DFT results

[PBEsol on r²SCAN geometries] ruthenium aluminide (#221), dissolved K, Δμ_i ≤ 0 and vacancy E_f ≥ 0 as the only bounds on the rich limits, no limits from other compounds (remark: the same calculation in r2SCAN missed its lab check; this route is in doubt): equilibrium activation energy Q for diffusion via Al vacancies in the Ru-rich limit, measured from its lowest-energy site = 5.57 eV, equilibrium E_a for Al-vacancy-assisted diffusion from the ground-state site, Al-rich = 9.33 eV